{"formula": "ordered CdS0.5Se0.5", "sg": "P4/nmm", "xc": "GGA-PBEsol", "average volume per atom [Å3/atom]": 21.0}